DFT results

TlCO3 in R-3 / HSE06 / calculated min. direct gap 3.90 eV / calculated energy gap including spin-orbit interaction 2.98 eV
mercury(II) iodide nitrate in Pnma / r2SCAN+D4 / atomic volume 20.5 Å³/atom
Hf2MnHg2 in I4/mmm / r²SCAN / G-modulus 29 GPa / modulus of elasticity 81 GPa
wurtzite cadmium(II) sulfide / r2SCAN+rVV10 / bulk elastic modulus 63 GPa [expt.: bulk modulus 62 GPa]
Zr2Si2TeSe in P4mm / r²SCAN / mass density 5.85 g/cm³ / formation energy ΔEcp relative to the most competing phases 9 meV per atom / atomisation energy per atom 5.29 eV atom⁻¹ / DOS at the Fermi level 0.15 per eV per atom
Li2GaAlSi4As8 in P-4 / r²SCAN / enthalpy of formation -0.34 eV atom⁻¹
Heusler Ni2ZrAl / r²SCAN / atomic volume 14.1 Å³/atom
Ti2MnCo3(0001) in R-3m / r²SCAN / E_surf 2.46 J/m²
RbHf4Zr2N7 in R-3m / r²SCAN / percentage of total facet area from the dominant form in the equilibrium morphology 73 % / crystal elongation from the Wulff construction 1 / equilibrium crystal shape (ECS) sphericity Ψ 0.56
Sc3Ge6SbTe12 in P-1 / r2SCAN+rVV10 / bulk elastic modulus 37 GPa
wurtzite indium monoantimonide in P6_3mc / r2SCAN+rVV10 / magnetic moment 0.00 Bohr magnetons per atom
Al4TiO8 in C2/m, Cu interstitial / r²SCAN / interstitial copper binding energy -1.78 eV / relaxation volume of one Cu interstitial 4.0 Å³ / net cell magnetic moment change ΔM for one added Cu atom 1 Bohr magnetons
Zr6Au3C4 in P63/mmc / r²SCAN / mass density 9.47 g/cm³ / atomisation energy per atom 6.60 eV atom⁻¹ / DOS at the Fermi level 0.37 per eV per atom
Li2HgSnSe4 in Pmn2_1 / r2SCAN+rVV10 / G-modulus 13 GPa / modulus of elasticity 34 GPa
NaP3H2 in Cc / r²SCAN / mass density 1.63 g/cm³ / formation energy ΔEcp relative to the most competing phases 45 meV per atom / atomisation energy per atom 2.85 eV atom⁻¹
Mg2HgI6 in P-1 / HSE06 / atomic volume 50.9 Å³/atom
SrLaAlGeO6 in F-43m, (211) surface / r²SCAN / E_surf 1.43 J/m²
Mn6Sc2O9 in P-31m / HSE06 / calculated energy gap 3.70 eV
Ba8Ga3 in C2/m / r2SCAN+rVV10 / largest atom-resolved magnetic moment 0.30 Bohr magnetons / μ_0M_s 0.03 T / abs(P(EF)) 68 %
Sc4AsSe3 in I4/mmm / r2SCAN+rVV10 / crystal elongation from the Wulff construction 1 / flatness of the equilibrium crystal habit 1.01 / weighted surface energy γ̄ (Wulff shape) 0.74 J/m² / 5 nm particle formation energy -1.679 eV atom⁻¹ / equilibrium crystal shape (ECS) sphericity Ψ 0.81 / contribution of {001} to the surface area of the equilibrium crystal shape (ECS) 33 %
PbBi30TcSe40S8 in P1 / r2SCAN+rVV10 / bulk elastic modulus 29 GPa
AgAuInGaO4 in P2_1/m / DD-r2SCANH with spin-orbit coupling / calculated energy gap 1.70 eV
V(NH3)O2F in Pc / r2SCAN+D4 / mass density 2.75 g/cm³
HfZr3O(310) in Pm-3m / r2SCAN+rVV10 / E_surf 2.18 J/m²